HSE06 + SOC predicts that conduction electrons in hexagonal WSe2 [P63mc, No. 186] has a Seebeck coefficient at 300 K (doping 1e+18 per cm³) of -562 μV/K, a Seebeck coefficient at 300 K (doping 1e+19 per cm³) of -365 μV/K, a Seebeck coefficient at 300 K (doping 1e+20 per cm³) of -177 μV/K and a Seebeck coefficient at 300 K (doping 1e+21 per cm³) of -65 μV/K.
HSE06 + SOC predicts that conduction electrons in rhombohedral Bi3Mg3La [R-3, No. 148] has a Seebeck coefficient at 300 K (doping 1e+18 per cm³) of -616 μV/K, a Seebeck coefficient at 300 K (doping 1e+19 per cm³) of -418 μV/K, a Seebeck coefficient at 300 K (doping 1e+20 per cm³) of -225 μV/K and a Seebeck coefficient at 300 K (doping 1e+21 per cm³) of -49 μV/K.
HSE06 + SOC gives electrons in Cd3Te2S [P3m1] a Seebeck coefficient at 300 K (doping 1e+18 per cm³) of -233 μV/K, a Seebeck coefficient at 300 K (doping 1e+19 per cm³) of -84 μV/K and a Seebeck coefficient at 300 K (doping 1e+20 per cm³) of -25 μV/K.
HSE06 + SOC gives conduction electrons in pyrargyrite Ag3SbS3 a Seebeck coefficient at 300 K (doping 1e+18 per cm³) of -488 μV/K, a Seebeck coefficient at 300 K (doping 1e+19 per cm³) of -294 μV/K, a Seebeck coefficient at 300 K (doping 1e+20 per cm³) of -130 μV/K and a Seebeck coefficient at 300 K (doping 1e+21 per cm³) of -39 μV/K.
HSE06 + SOC gives mobile holes (h⁺) in triclinic Bi4Ba8O17 [P1, No. 1] a Seebeck coefficient at 300 K (doping 1e+18 per cm³) of 483 μV/K, a Seebeck coefficient at 300 K (doping 1e+19 per cm³) of 284 μV/K and a Seebeck coefficient at 300 K (doping 1e+20 per cm³) of 92 μV/K.
HSE06 + SOC predicts that electrons in CaVF7 [P21/m] (remark: The electrons are so heavy that they may hop rather than move in bands, which the calculation assumes) has a Seebeck coefficient at 300 K (doping 1e+18 per cm³) of -802 μV/K, a Seebeck coefficient at 300 K (doping 1e+19 per cm³) of -604 μV/K, a Seebeck coefficient at 300 K (doping 1e+20 per cm³) of -406 μV/K and a Seebeck coefficient at 300 K (doping 1e+21 per cm³) of -214 μV/K.
r2SCAN + SOC gives mobile holes (h⁺) in triclinic Ga2ZnTe3S [P1, No. 1] a Seebeck coefficient at 300 K (doping 1e+18 per cm³) of 420 μV/K, a Seebeck coefficient at 300 K (doping 1e+19 per cm³) of 233 μV/K, a Seebeck coefficient at 300 K (doping 1e+20 per cm³) of 105 μV/K and a Seebeck coefficient at 300 K (doping 1e+21 per cm³) of 55 μV/K.
HSE06 + SOC predicts that conduction electrons in tetragonal ordered Mg0.2Hg0.8Te [I-4m2, No. 119] has a Seebeck coefficient at 300 K (doping 1e+18 per cm³) of -102 μV/K and a Seebeck coefficient at 300 K (doping 1e+19 per cm³) of -39 μV/K.
HSE06 + SOC predicts that conduction electrons in AlLuO3 perovskite has a Seebeck coefficient at 300 K (doping 1e+18 per cm³) of -381 μV/K, a Seebeck coefficient at 300 K (doping 1e+19 per cm³) of -194 μV/K, a Seebeck coefficient at 300 K (doping 1e+20 per cm³) of -56 μV/K and a Seebeck coefficient at 300 K (doping 1e+21 per cm³) of -39 μV/K.
HSE06 + SOC gives conduction electrons in orthorhombic Na2SO4 [Cmcm, No. 63] a Seebeck coefficient at 300 K (doping 1e+18 per cm³) of -410 μV/K, a Seebeck coefficient at 300 K (doping 1e+19 per cm³) of -218 μV/K and a Seebeck coefficient at 300 K (doping 1e+20 per cm³) of -71 μV/K.
r2SCAN + SOC gives mobile holes (h⁺) in rhombohedral CdCN2 [R-3m, No. 166] a Seebeck coefficient at 300 K (doping 1e+18 per cm³) of 714 μV/K, a Seebeck coefficient at 300 K (doping 1e+19 per cm³) of 516 μV/K, a Seebeck coefficient at 300 K (doping 1e+20 per cm³) of 319 μV/K and a Seebeck coefficient at 300 K (doping 1e+21 per cm³) of 131 μV/K.
r2SCAN + SOC gives conduction electrons in orthorhombic SnSrOTe [Pnma, No. 62] a Seebeck coefficient at 300 K (doping 1e+18 per cm³) of -565 μV/K, a Seebeck coefficient at 300 K (doping 1e+19 per cm³) of -368 μV/K, a Seebeck coefficient at 300 K (doping 1e+20 per cm³) of -182 μV/K and a Seebeck coefficient at 300 K (doping 1e+21 per cm³) of -62 μV/K.